Calculated properties

GFN1-xTB (tight binding) run on GaB7N4P4 in Pmm2, no. 25 finished: electron effective mass = 0.30 mₑ
DFT-PBEsol run on Co6PtMn in P4/mmm, no. 123, +3.38% shear strain between [001] and [100] (remark: not the ground state) finished: magnetic moment = 1.4 μ_B/atom
HSE06@PBE run on Sn3HfSe8 in P-3m1, no. 164, -3.6% biaxial strain in the (0001) plane, other dimensions held (remark: doubtful: the step to a band edge, which was taken from another method's bands, may not hold here) finished: theoretical smallest direct gap = 0.645 eV
DFT (r2SCAN) run on fluorite ZrO2 finished: elastic modulus C44 = 69.97 GPa, ν_H = 0.307, longitudinal sound velocity v_l (polycrystalline) = 8.125 km/s, transverse elastic wave velocity in the polycrystal = 4.290 km/s, Debye temperature (elastic) = 642.0 K [measured: C44 60 GPa (cubic, single crystal, Y2O3-stabilised, 4-20 wt% Y2O3), Poisson's ratio 0.31 (cubic, 298 K); ZrO2 (phase not stated): longitudinal speed of sound 7020 m/s (ceramic, sample density 5.70 g/cm3), transverse speed of sound 3660 m/s (ceramic, sample density 5.70 g/cm3)]
SevenNet-l3i5 (machine-learned potential) run on YScAl2N4 in Pmm2, -3% biaxial strain in the (001) plane finished: mean atomic volume = 10 A^3/atom
DFT (LDA) run on BAlNP in R3m finished: theoretical energy gap = 0.7 eV
SevenNet-0 (machine-learned potential) run on Co5Ir3 in Fmm2, no. 42, -3.6% biaxial strain in the (100) plane finished: total energy per atom referenced to zero strain = 28.10 meV per atom, average in-plane normal stress (+ tensile, − compressive) = -9.822 GPa
DFT-PBE run on PbS in P63/mmc, no. 194 finished: theoretical energy gap = 0.0 eV [measured: PbS (phase not stated): band gap 0.41 eV (direct, bulk)]